Calculated properties

- Li3Al2 [R-3m]: GGA-PBEsol ΔEf -0.18 eV per atom